Simulation summary

We ran PBEsol on a two-dimensional crystal of SbI2 and found that its E_f is -0.11 eV atom⁻¹.
When tetragonal Cd2SeTe [#115] is calculated with r2SCAN (remark: doubtful: it includes the strain energy of another functional's geometry), the E_f is -0.64 eV atom⁻¹.
When tetragonal LaLuAl2O6 [#121] is calculated with PBE (remark: doubtful: it includes the strain energy of another functional's geometry), the E_f is -3.19 eV atom⁻¹.
When Nb2CoAlS2 [Pm] is calculated with SCAN (remark: doubtful: it includes the strain energy of another functional's geometry), the E_f is -0.69 eV atom⁻¹.
We ran r²SCAN+rVV10 on Ti3Co3SiGe2 [P-62c] (remark: doubtful: it includes the strain energy of another functional's geometry) and found that its E_f is -0.63 eV atom⁻¹.
We ran SevenNet-0 (machine-learned potential) on trigonal LiNbO3 (initially R3c) and found that its E_f is -2.51 eV atom⁻¹. As measured, it has a formation enthalpy of -2.8299 eV/atom (hexagonal, 298 K).
We ran PBE on a two-dimensional crystal of SnMgO2 and found that its E_f is -1.73 eV atom⁻¹.
When orthorhombic W2Ta [#69] is calculated with PET-OMat-S (machine-learned potential), the E_f is -0.07 eV atom⁻¹.
We ran LDA on rhombohedral SnSiSb2 [#160] and found that its E_f is 0.27 eV atom⁻¹.
We ran PBE on tetragonal CuZnO2 [#115] and found that its E_f is -0.86 eV atom⁻¹.
When cubic Ni4In5Ga3 [#215] is calculated with PBEsol, the E_f is -0.18 eV atom⁻¹.
When rhombohedral AuCu3O2 [#166] is calculated with PBEsol, the E_f is -0.29 eV atom⁻¹.
We ran MACE-MPA-0 (machine-learned potential) on orthorhombic KYHf2S6 [#38] and found that its E_f is -1.50 eV atom⁻¹.
When monoclinic In3AlP3As [#6] is calculated with PET-OMat-S (machine-learned potential), the E_f is -0.31 eV atom⁻¹.
When TaWCrC [P-3m1] is calculated with r2SCAN (remark: doubtful: it includes the strain energy of another functional's geometry), the E_f is 0.14 eV atom⁻¹.
When tetragonal In3Ga2AlAs6 [#115] is calculated with LDA (remark: doubtful: it includes the strain energy of another functional's geometry), the E_f is -0.28 eV atom⁻¹.